With r²SCAN on r²SCAN+rVV10 geometries, we obtain for one He atom in amorphous GeSe (remark: not checked against measurements; a learned potential made the glass) a ΔE_sol (free gas → lowest-energy site, negative if exothermic, median over 5 cells) of 0.11 eV.

With r2SCAN, we obtain for heavily doped GaSb (F-43m) with 3.12% substitution of Ga by Ca ([Ca] = 5.5×10²⁰ cm⁻³) (neutral dopant superlattice, lattice fixed at the undoped r2SCAN+rVV10 value, 3m site, without SOC) (remark: not checked against measurements; another form is close in energy, and other methods may prefer it) a depth of the Fermi level below the VBM (pristine host, same hole density, compensating jellium) of 0.253 eV.

Calculations on [Ge(C2O4)3]2- in aqueous media (octahedral, singlet, ligand bound by 6 carboxyl O; ligand, in any protonation state: oxalate) with ωB97M-V/SMD//B3LYP-D4 with 12 explicit outer waters yield an intrinsic atomic orbital charge summed over the explicit outer waters of -0.32 e.

Calculations on tetragonal (P4mm) BaTiO3(001) sandwiched between short-circuited Pt(001) electrodes (17 cation planes thick, ending in TiO2, fcc Pt strained to fit the film, abrupt single-domain model, with Sn in place of all the outermost cations at its top interface, polarized toward the top interface, reached by spontaneous reversal from the opposite polarity) with PBEsol on r²SCAN+rVV10 geometries (remark: not checked against measurements; carriers spilled into the film in r2SCAN+rVV10, so barriers and fields reflect a pinned band edge, not the interface in the reference capacitor) yield a shift of the top interface's electron barrier from the stoichiometric interface's (with the stoichiometric capacitor polarized the opposite way) of 1.07 eV.

Calculations on Ir on Ta's site at the 1/2⟨111⟩ screw dislocation in Ta (Im-3m) (slip vector 1/2⟨111⟩, line sense along ⟨111⟩, one defect per 8.5 Å of dislocation length) with r²SCAN on PBEsol geometries (remark: this method missed its lab check; only the best place tried, as it's hardly bound or is repelled) yield a defect–dislocation binding energy, positive for attraction of -0.07 eV.

Calculations on O_P-O_P in zinc-blende GaP (+2 charge state, C_2v configuration) with RPBE at r²SCAN's lattice yield an average distance between the other of the two defect O atoms and its 3 neighbouring Ga atoms in a supercell of 64 lattice sites sampled at a single k-point of 2.063 Å and an interatomic distance d_O–Ga averaged over 3 Ga atoms adjacent to one member of the defect's O pair (single-k-point calculation, 64-site supercell) of 2.038 Å.

With r²SCAN with semicore states, we obtain for an O atom (bonded to 1 In, 1 Ga and 2 Zn at 1.83 to 2.21 Å) in amorphous multicomponent oxide with In, Ga and Zn cations in a mole ratio of 3:2:1 (undefected host, quenched structure no. 8) (remark: such values missed their lab check; a learned potential made the glass) a C_Q (e²qQ/h) of ¹⁷O of -4.09 MHz.

With PBEsol on r²SCAN geometries, we obtain for an extra Nb atom in hydrogenated amorphous silicon carbonitride (SiCN:H) with 39% H (charge 0, mean over cells' lowest sites) (remark: not checked against measurements; the glass is a bond-switching model) a solution energy with bulk niobium as the reference state of 2.24 eV and a solution energy referenced to the isolated Nb atom of -5.46 eV.

With binary-encounter-Bethe (BEB) theory on Hartree-Fock orbitals with an ωB97M-V threshold, we obtain for gaseous Mn(OH)(CO)3 (name: tricarbonyl(hydroxo)manganese) (remark: not checked against measurements; its ionization threshold is unsure) a total electron-impact ionization cross section at 10 eV of 0.0911 Å², a total electron-impact ionization cross section at 12 eV of 0.354 Å² and a total electron-impact ionization cross section at 15 eV of 0.950 Å².

With PBEsol, we obtain for diffusion of the pair of substitutional S and a vacancy on Si sites along the coincidence interface of tetragonal MoSi2(110) with β-Si3N4(0001) (matched at 3:1 surface cells, rotated by 29.9°, Si3N4 strained by 3.1% and 2.8%) (remark: the same calculation in r2SCAN missed its lab check; an idealized interface) an activation energy for migration along [-111] of 2.47 eV, an activation energy for in-plane migration normal to [-111] of 2.47 eV, a lowest activation energy for migration along the boundary minus that in the bulk of 1.35 eV and a migration barrier in the easiest direction minus the bulk's, plus the segregation energy of 0.01 eV.

Calculations on interstitial H in amorphous In-Mg oxide (In:Mg = 5:1) (charge -1, as a hydroxyl whose O is bonded to In at 2.15 Å, Mg at 2.39 Å, In at 2.47 Å, with the next O 2.5 Å from H) with r2SCAN (remark: a learned potential made the glass; this method's wavenumbers just missed their lab check) yield a harmonic O–H stretch wavenumber of 3753 cm⁻¹, a d_O-H of 0.965 Å and a H Bader charge of 0.54 e.

Calculations on aqueous [B(C6H5O7)(OH)]⁻ (tetrahedral, singlet, ligand bound by 1 alcohol O and 2 carboxyl O, protonated at carboxyl O; ligand, in any protonation state: citrate) with ωB97M-V/SMD//B3LYP-D4 with no outer waters yield an IAO-derived charge on the boron atom of 0.91 e, an IAO charge on the citrate ligand of -1.55 e, a partial charge on the hydroxide ligand from intrinsic atomic orbital analysis of -0.36 e and a highest IAO charge on any H atom of 0.408 e.

With r²SCAN+rVV10, we obtain for a C atom (bonded to 3 H and Si; one of 3 alike) of intact adsorbed SiHMe3 on bare monoclinic ZrO2(-111) (coverage 0.75 per nm²) (remark: at best metastable, as a reacted form is lower) a d(C–H) of 1.09 Å, a d(C–Si) of 1.86 Å and a z − z(top heavy atom of the adsorbate-free surface) of 2.9 Å.

Calculations on the gas-phase ion-pair formation e⁻ + SiMe3(CH2tBu) → SiMe2(CH2tBu)⁺ + CH3⁻ + e⁻ with CCSD(T)//ωB97X-D3(BJ) (remark: not checked against measurements) yield a thermochemical threshold E_th(0 K) of 9.80 eV.

With HSE06 on r²SCAN geometries, we obtain for BAs (space group F-43m) doped with C to 2.3×10²¹ cm⁻³ (6.25% substitution of As) (periodic neutral impurities, r2SCAN lattice of the undoped host, spin-orbit coupling neglected) (remark: not checked against measurements) a change in VBM energy due to doping, with the host atom cores as reference of 0.208 eV, a spectral weight retained by the valence band edge of 96 %, a percentage contribution of carbon to the valence band maximum (VBM) of 3.5 %, a CBM shift upon doping, with host-core alignment of 0.138 eV, a conduction-band-edge spectral weight after doping of 98 % and a C-projected weight of the conduction-band edge of 0.5 %.

Calculations on a Zn atom (neighbours O at 1.92, 1.99 and 2.04 Å; nearest metal Ga at 2.54 Å; 1.7 Å from the defect) at an O vacancy with one H 2.5 Å away (charge 0; as H on metal; the missing O was bonded to 1 Ga and 2 Zn; the metals nearest to the vacant site are Ga at 1.6 Å, Zn at 1.7 Å, Zn at 2.3 Å, Ga at 3.2 Å and Ga at 3.4 Å) in a-GaZnO (Ga:Zn = 1:1) with HSE06 on r²SCAN geometries (remark: a learned potential made the glass; this form is never the stable one in HSE06) yield an atomic s spin population ρ_s in the PAW sphere of 0.084 electrons, a n_p↑ − n_p↓ within the atomic PAW sphere of 0.074 electrons and a d spin density integrated over the atom's PAW sphere of 0.006 electrons.

With HSE06, we obtain for the Ge_As defect in ordered AlSb0.75As0.25 (P-43m) (ordered alloy, chemical potentials referenced to the elemental phases) (remark: not checked against measurements) a midgap formation energy of 1.30 eV, an equilibrium charge state for a mid-gap Fermi level of -1 e and a formation energy E_f of the defect with charge -1 for a Fermi level at the top of the valence band of 2.02 eV.

Calculations on tungsten carbide (WC) (P-6m2) (WC prototype, fully relaxed shear in the (11-22)[11-2-3] slip system) with r2SCAN yield a modulus of rigidity at low strain of 332 GPa.

With r2SCAN, we obtain for a Zn atom (bonded to 4 O; 2.79 Å from the defect) at interstitial H (charge -1; as H on metal; nearest metals In at 1.8 Å, Zn at 1.8 Å, Zn at 2.8 Å, Zn at 2.9 Å and Zn at 3.0 Å) in a-InZnO (In:Zn = 1:5) (remark: such values missed their lab check; a learned potential made the glass; usually not the lowest form at this charge) a ⁶⁷Zn NQCC (C_Q) of 21.9 MHz and a quadrupolar asymmetry parameter η_Q of 0.19.

Calculations on a Zn atom (bonded to 4 O; 3.56 Å from the defect) at an O vacancy holding one H (charge -1; as H on metal; the missing O was bonded to 2 In and 2 Zn; nearest metals Zn at 1.9 Å, In at 2.1 Å, In at 2.3 Å, Zn at 2.7 Å and Zn at 3.2 Å) in a-InZnO (In:Zn = 1:2) with r2SCAN (remark: such values missed their lab check; a learned potential made the glass; it may ionize in a larger cell; metals trap two of the electrons, and in HSE06 such forms are almost never as stable as charge +1) yield a ⁶⁷Zn NQCC (C_Q) of -14.9 MHz and a quadrupolar asymmetry parameter η_Q of 0.68.

With harmonic transition-state theory on rev-vdW-DF2, we obtain for the reaction Ni(CH2CHCH2)(Cp)* → Ni(cyclo[CCHCHCHCH])(CH2CHCH2)* + H* on Si-terminated NiSi2(111) precovered with 5.2 CH2CHCH2 per nm² (1.15 nm² surface supercell) (remark: this method missed its lab check on clean surfaces' barriers; the surface itself rearranges; the layer rearranges into a lower form than its reference; the layer has a lower arrangement that the search missed; the saddle has no imaginary mode on a rigid slab; counts from the reactant's rearranged layer; the search may have missed a lower arrangement of the layer; a lower path may have been missed; may be too fast, as any rise to the separated fragments isn't counted) a log10 of the rate constant of the forward reaction in s⁻¹ at 200 °C of -14.8, a log10 of the rate constant of the forward reaction in s⁻¹ at 300 °C of -10.1 and a log10 of the rate constant of the forward reaction in s⁻¹ at 400 °C of -6.8.

With RPBE//rev-vdW-DF2, we obtain for Rh(Me-amd)(CO)2(ads) → Rh(CH3NC(CH3)NCH2)(CO)2(ads) + H(ads) on the Rh(111) surface precovered with 10.2 O atoms per nm² (1.57 nm² cell, Me-amd: N,N'-dimethylacetamidinate) (remark: it binds differently on the clean surface) a transition-state destabilization relative to the clean surface, both energies referenced to the gas (positive = less stable) of 1.69 eV.

Calculations on a free-standing 1.1 nm thick (100) film of CuAl2 (I4/mcm) (11 atomic layers, both faces Al-terminated and cut 1.09 Å above the next Al layer, with 3.5 F atoms/nm² adsorbed in an ordered layer on the top face) with PBEsol on rescaled r²SCAN geometries (remark: partly reconstructed from the ideal cut) yield a density of states at the Fermi energy per conductor atom of 0.352 states/(eV atom).

With r²SCAN molecular dynamics, we obtain for the recoil ejection of Mo from the surface of initially bare Mo(110), then modified (added N: 1.2 per nm²) (kick along the outward normal to the Mo atom, which has 10 Mo-Mo and 1 Mo-N bonds to the surface and lies 1.10 Å below the highest atom, 0.84 nm² cell at 0 K) (remark: this method missed its lab check on differences between elements' cohesive energies; it passes close to another atom; from the kinematics of one elastic head-on hit from behind, so not a sputtering threshold) a He ion energy at which the maximum energy transfer equals the threshold recoil energy of 61.1 eV, a Ne ion energy at which the maximum energy transfer equals the threshold recoil energy of 16.4 eV, an Ar ion energy at which the maximum energy transfer equals the threshold recoil energy of 11.3 eV, a Kr ion energy at which the maximum energy transfer equals the threshold recoil energy of 9.43 eV, a Xe ion energy at which the maximum energy transfer equals the threshold recoil energy of 9.62 eV and a knock-on threshold (incident electron energy) of 314 keV.

Calculations on Sc on Ge's site in rutile GeO2 (P42/mnm) (charge 0, spin 1/2, about Cs symmetry, nucleus: O with 2 Ge at 1.82 to 1.84 Å and 1 Sc at 2.02 Å, 2.86 Å from the atom with the most spin, mean of 2 alike) with r²SCAN on HSE06 geometries yield a Voronoi spin population of the atom of 0.025 electrons.

With PBEsol, we obtain for N solute at the Σ13 (510)/[001] symmetrical tilt grain boundary of bcc W (Γ = 1/0.77 atoms/nm²) (remark: only its sign in r2SCAN was checked against measurements) a solute-induced change in the work of separation per solute atom in the Rice-Wang model, solute staying where cleavage leaves it (negative = embrittling) of -1.04 eV.

With HSE06, we obtain for Sc_Mg-Ti_Mg in rock-salt MgO (charge 0, spin 3/2, about C2v symmetry, nucleus: O with 5 Mg at 2.09 to 2.14 Å and 1 Sc at 2.13 Å, 3.55 Å from the atom with the most spin, mean of 2 alike) a smallest-magnitude principal value of the ¹⁷O hyperfine tensor of -0.10 MHz, an intermediate-magnitude principal value of the ¹⁷O hyperfine tensor of -0.20 MHz, a ¹⁷O principal hyperfine coupling constant (largest in magnitude) of -1.76 MHz and a core spin-polarisation contribution to A_iso(¹⁷O) of 0.13 MHz.

With r²SCAN+rVV10, we obtain for SiH2(NHtBu)2 adsorbed on Si(100)-(2×1), with one NH2 and one H on each dimer, and every NH2 on the same side of the row (0.42 intact molecules per nm²) a deformation energy of the surface of 0.06 eV, an E_def(adsorbate) of 0.02 eV, an interaction energy of the deformed adsorbate and surface of -0.75 eV and a nonlocal vdW term of the adsorption energy of -0.41 eV.

Calculations on Zn2SnO4 (P4122):F_O 3.12%, 1.5×10²¹ cm⁻³ (ordered neutral dopant array, site next to 3 zinc and 1 tin atoms, undoped r2SCAN cell, site symmetry 1, no spin-orbit coupling) with HSE06 on r²SCAN geometries (remark: not checked against measurements; another form is close in energy, and other methods may prefer it) yield a dopant scattering strength for electrons 1.69 eV from the band edge at scattering vector 0.81 Å⁻¹, as rms matrix element times cell volume of 16 eV Å³.

Calculations on a single H adatom on bare α-quartz SiO2(0001), closed by siloxane bridges with r²SCAN+rVV10 yield a closest O separation at the energetically most favourable adsorption site of 2.88 Å, a vertical distance above the outermost atom of the clean surface, at the minimum-energy site of 2.32 Å, a Bader charge at the lowest-energy site of 0.01 e and an absolute value of the Hirshfeld-projected spin moment on the adatom, most stable site of 0.94 μB.

Calculations on an N atom (bonded to 2 C and Hf, and to Al of the surface; one of 2 alike) of adsorbed HfCp(NMe2)3 (with a ligand detached from its metal) on clean AlN(10-10) surface (surface concentration Γ = 0.59 nm⁻²) with PBEsol ΔSCF on r²SCAN+rVV10 geometries (remark: its lab check passed, but had no case like this; partly dissociated, with a bond stretched by over 18%; at best metastable, as a reacted form is lower) yield a N 1s binding energy shift relative to the substrate peak of 2.54 eV.

Calculations on the reaction CoH(PF3)4* → Co(PF3)4* + H* on Co/Si-terminated CoSi(100) precovered with 5.1 CH3 per nm² (1.56 nm² cell) with harmonic transition-state theory on r²SCAN+rVV10//rev-vdW-DF2 (remark: the same calculation in rev-vdW-DF2 missed its lab check on clean surfaces' barriers; it may split as it lands; the barrier may be too high, as the path starts above the reactants' lowest state; the slab's lower magnetic state isn't used; may be too fast, as any rise to the separated fragments isn't counted) yield a log10 of the rate constant of the forward reaction in s⁻¹ at 200 °C of 2.6, a log10 of the rate constant of the forward reaction in s⁻¹ at 300 °C of 4.3 and a log10 of the rate constant of the forward reaction in s⁻¹ at 400 °C of 5.5.